Calculations on ScTaO4 (Pc, No. 7) with HSE06 yield a theoretical largest Eg near the Fermi energy of 4.512 eV and a theoretical HOMO-LUMO energy gap ΔEHL of 4.512 eV.

Calculations on TaWN2(11-20) (P-6m2, No. 187) (5.8 Å thick) with PBE yield a density of electronic states g(E) within roughly 0.2 eV on either side of the Fermi level of 0.555 states/eV per atom.

Calculations on V3Cr (Fm-3m) with PBEsol yield a calculated density of 6.855 g/cc, a nearest-neighbor distance averaged over all atoms of 2.526 Å, a unit-cell edge length a of 5.833 Å, a mean V–neighbor distance (8 nearest neighbors) of 2.526 Å and a mean Cr–neighbor distance (8 nearest neighbors) of 2.526 Å.

With SevenNet-0 (machine-learned potential), we obtain for a neutral B interstitial in B2AsSb (R3m) (28-atom cell, from the pure elements) an E_form of 1.47 eV.

Calculations on AlBNP(11-20) (P3m1, No. 156) (6.3 Å thick) with MS2 (remark: doubtful: it includes the strain energy of another functional's geometry) yield a surface energy σ of 1.42 J m-2.

Calculations on ordered InP0.5Sb0.5 (R3m, No. 160) with PBEsol yield a unit-cell edge length a of 4.378 Å and a unit cell dimension c of 21.58 Å.

With revPBE, we obtain for a (001) film of SrS (about 12 Å thick) a theoretical Eg^dir of 2.686 eV.

Calculations on ScGaAlN3(11-20) (P3m1, No. 156) (9.7 Å thick) with PBEsol yield an ionization potential (IP) of 4.61 eV.